NaYGe2O6 (space group P4/mmm), pressure: 8 GPa | PBEsol (remark: doubtful) | hole effective mass (harmonic mean over directions) 1.953 m₀
Ti3Pt3Ge2Si (space group I-4m2) | GLLB-SC | hole effective mass (harmonic mean over directions) 0.647 m₀
Hg4Zn4S5Se3 (space group Cm) | WC | hole effective mass (harmonic mean over directions) 0.222 m₀
Cd5HgS5Se (space group P3m1) | LAK | hole effective mass (harmonic mean over directions) 0.429 m₀
Li3SI (space group R3) | PBE+D3(BJ) | hole effective mass (harmonic mean over directions) 0.710 m₀ | G_Hill 14.08 GPa | aggregate Young's modulus Y (VRH) 36.63 GPa | elastic stiffness c11 54.41 GPa | elastic stiffness c12 14.31 GPa
Y3Si6N11 (space group P4bm), pressure: 1.5 GPa | r2SCAN | hole effective mass (harmonic mean over directions) 1.553 m₀
BaSrH4 (space group P4/mmm) | PBE | hole effective mass (harmonic mean over directions) 0.376 m₀
CsRbPdBr5Cl (space group Imm2) | PBEsol (remark: doubtful) | hole effective mass (harmonic mean over directions) 1.046 m₀
CdSnGe2O7 (space group C2), uniaxial [100] strain of -1% | r2SCAN | hole effective mass (harmonic mean over directions) 2.289 m₀ | strain-induced change in total energy 0.624 meV/atom | longitudinal stress in uniaxial tension (+) or compression (−) -1.392 GPa
Cs2Pb2Cl3Br3 (space group P-4m2) | r2SCAN | hole effective mass (harmonic mean over directions) 0.195 m₀
Al3As2P (space group P3m1) | TPSS | hole effective mass (harmonic mean over directions) 0.294 m₀
ScSnSe2I (space group I-4m2) | r2SCAN | hole effective mass (harmonic mean over directions) 0.287 m₀
Al2AsSb (space group P-4m2) | PBEsol | hole effective mass (harmonic mean over directions) 0.188 m₀
MgZnSi2O6 (space group R3), -2.4% uniaxial strain along [11-20] | PBEsol (remark: doubtful) | hole effective mass (harmonic mean over directions) 1.934 m₀
BiSb3Se4Te2 (space group Pm), -3% biaxial strain in the (001) plane | PBE+D3 | hole effective mass (harmonic mean over directions) 0.184 m₀ | strain-induced change in total energy 13.62 meV/atom | average in-plane stress (σxx + σyy)/2 (tensile > 0) -2.444 GPa
sodium scandium telluride NaScTe2 (space group I4/mcm), pressure: 1 GPa | PBE | hole effective mass (harmonic mean over directions) 0.543 m₀
BaCaHfZrO6 (space group I-4), under biaxial strain of -1% in the (100) plane | PBEsol (remark: doubtful) | hole effective mass (harmonic mean over directions) 1.272 m₀
indium gallium oxide InGaO3 (space group Cm), uniaxial [001] strain of +3% | LDA (remark: doubtful) | hole effective mass (harmonic mean over directions) 1.931 m₀
Na4SeSO8 (space group F222), -3.6% axial strain along [100] at fixed cross-section | r2SCAN+D3(BJ) (remark: doubtful) | hole effective mass (harmonic mean over directions) 4.011 m₀
cesium lithium niobium oxide CsLiNb2O6 (space group R3m) | vdW-DF-C09 | hole effective mass (harmonic mean over directions) 1.824 m₀
lithium niobium chloride LiNbCl6 (space group R-3), uniaxial [0001] strain of -0.8% | vdW-DF (remark: doubtful) | hole effective mass (harmonic mean over directions) 3.009 m₀
rock salt KBr (space group Fm-3m) | r2SCAN | hole effective mass (harmonic mean over directions) 1.404 m₀ | melting point 925.3 K [observed: melting point 742 °C (rock-salt)]
tungsten molybdenum sulfide WMo3S8 (space group Pmm2) | PBE+D3(BJ) | hole effective mass (harmonic mean over directions) 0.699 m₀ | G_Hill 45.96 GPa | aggregate Young's modulus Y (VRH) 110.7 GPa | VRH Poisson's ratio 0.204
potassium thallium chloride KTlCl2 (space group P-3m1) | PBEsol (remark: doubtful) | hole effective mass (harmonic mean over directions) 1.196 m₀